Q: What does LDA give for SiGe in P3m1?
A: The formation energy is 0.03 eV/atom.